ordered AlP0.5As0.5 (space group R3m), +2.4% biaxial strain in the (0001) plane by PBE → total (electronic + ionic) dielectric constant 11.3
ordered Mg0.5Zn0.5Se (space group P3m1), -1% uniaxial strain along [1-100] by PBE → total (electronic + ionic) dielectric constant 9.0
ordered MgSe0.25Te0.75 (space group P3m1), -0.5% biaxial strain in the (0001) plane by LDA → total (electronic + ionic) dielectric constant 7.8
cristobalite-type BPO4 (space group I-4), -1.5% uniaxial strain along [110] by r2SCAN → total (electronic + ionic) dielectric constant 4.8
4H-ZnS (space group P63mc), +2.4% biaxial strain in the (0001) plane by PBE → total (electronic + ionic) dielectric constant 9.9; vs lab value: unstrained ZnS (ZnS type): static permittivity 8.3
HfO2 (space group P42/nmc) by PBEsol (remark: doubtful) → total (electronic + ionic) dielectric constant 61.5; vs lab value: HfO2 (phase not stated): static permittivity 21 (approximate value)
Li2TiWO6 (lithium titanium tungsten oxide) (space group R3) by PBEsol → total (electronic + ionic) dielectric constant 21.8
Sc3InN4 (space group C2/m) by PBEsol → total (electronic + ionic) dielectric constant 45.2